First-principles data

Formula; Symmetry; Case; Theory; Remark; Result
bare Cu(111); -; "band of the bend of CH bonded to two C and Cu (mixed with the bend of CH bonded to two C and Ru; the 6th highest in wavenumber of 8 such; one mode per cell) at the reacting site after the step RuCp2 → Ru(C5H5)* + C5H5*, 0.9 nm² cell"; PBEsol; "such values missed their lab check in r2SCAN+rVV10; the product may have lower forms"; harmonic wavenumber 776 cm-1
amorphous InGaZnO4 with 6.9 OH per nm²; -; band of the O-H stretch of weakly hydrogen-bonded OH bonded to two Zn (one mode per cell) at the reacting site after the step O-AlCl2* + H2O → O-AlCl(OH)* + HCl (earlier: AlCl3 monomer binds at O-H and loses Cl as HCl), 1.2 nm² cell; rev-vdW-DF2; "such values missed their lab check in r2SCAN+rVV10; one small patch, and a learned potential made the glass; the product may have lower forms"; harmonic wavenumber 3568 cm-1
amorphous SiO2 surface with 4.1 OH groups per nm²; -; band of the C-H stretch of CH bonded to two C and Hf (5 modes per cell) at the reacting site before the step O-H* + (O)2Hf(C5H5)(NMe2)* → (O)3Hf(C5H5)* + HNMe2 (earlier: HfCp(NMe2)3 binds at O-H and loses NMe2 as HNMe2, then the grafted group loses NMe2 as HNMe2 to another O-H), in-plane cell area of 1.5 nm²; PBEsol; "such values missed their lab check in r2SCAN+rVV10; one small patch, and a learned potential made the glass"; harmonic wavenumber (intensity-weighted mean) 3146 cm-1
bare Mo(110); -; "band of the rock of CH3 bonded to N (the highest in wavenumber of 4 such; one mode per cell) at the reacting site after the step SiMe3(NMe2) → SiMe3* + NMe2*, 1.1 nm² cell"; r²SCAN+rVV10; "such values missed their lab check in r2SCAN+rVV10; the product may have lower forms"; "harmonic wavenumber 1195 cm-1; harmonic wavenumber with D in place of H 1059 cm-1"
HZO; No. 7; complex of a hydrogen interstitial and titanium substituting for hafnium, polar orthorhombic phase, Hf and Zr in alternate (001) planes, charge -3, C1 symmetry, local vibrational mode: the 2nd highest of 3; PBEsol at r²SCAN's lattice; -; harmonic wavenumber 1327 cm-1
bare aluminum (111) substrate; -; "band of the symmetric Al-Si stretch of Si bonded to three Al and two C (mixed with the motion of the slab's own bonds; one mode per cell) at the reacting site after the step SiMe3* → SiMe2* + Me* (earlier: SiMe3(NMe2) dissociates at its bond to NMe2), in-plane cell area of 1.1 nm²"; r²SCAN+rVV10; "such values missed their lab check in r2SCAN+rVV10; the product may have lower forms"; "harmonic wavenumber 300 cm-1; harmonic wavenumber with D in place of H 289 cm-1"
2H-tungsten diselenide; -; complex of a vacant tungsten site and phosphorus substituting for selenium, 2H polytype, at the measured lattice, charge -1, Cs symmetry, local vibrational mode: the 2nd highest of 2; RPBE; the ground state's spin is unsure; harmonic wavenumber 315 cm-1
Si(100)-(2×1), with one NH2 and one H on each dimer, and every NH2 on the same side of the row; -; "band of the wag of NH2 bonded to Si (the lower in wavenumber of 2 such; one mode per cell) at the reacting site after the step N-H* + MoO2Cl2 → N-MoO2Cl* + HCl, 1.2 nm² cell"; r²SCAN+rVV10; the product may have lower forms; harmonic wavenumber 474 cm-1
wurtzite aluminum nitride; -; complex of oxygen substituting for nitrogen and beryllium substituting for aluminum, charge 0, Cs symmetry, local vibrational mode: the only one, in a phonon gap; PBEsol at r²SCAN's lattice; its lab check passed, but had no case like this; harmonic wavenumber 583 cm-1
hydroxylated α-Al2O3(0001) (15.3 bridging OH/nm²); -; "band of the bend of CH bonded to two C (the 9th highest in wavenumber of 9 such; one mode per cell) at the reacting site after the step O-H* + SiPh(OMe)3 → O-SiPh(OMe)2* + MeOH, in-plane cell area of 1.4 nm²"; PBEsol; "such values missed their lab check in r2SCAN+rVV10; the product may have lower forms"; harmonic wavenumber 692 cm-1
Ru(0001) with a (2×2) O adlayer at quarter-monolayer coverage in hcp hollows; -; "band of the skeletal bend at N bonded to two C and Ti (mixed with the skeletal bend at Ti bonded to three N, two O and three Ru; 2 modes per cell) at the reacting site after the step Ti(NMe2)4 → Ti(NMe2)3* + NMe2*, in-plane cell area of 1.0 nm²"; PBEsol; "such values missed their lab check in r2SCAN+rVV10; the product may have lower forms"; harmonic wavenumber (intensity-weighted mean) 346 cm-1
p(2×2) buckled-dimer reconstruction of clean Ge(100); -; "band of the symmetric N-C stretch of CH3 bonded to N (the lower in wavenumber of 2 such; one mode per cell) at the reacting site after the step Hf(NMe2)4 → Hf(NMe2)3* + NMe2*, in-plane cell area of 1.3 nm²"; r²SCAN+rVV10; the product may have lower forms; "harmonic wavenumber 908 cm-1; harmonic wavenumber with D in place of H 808 cm-1"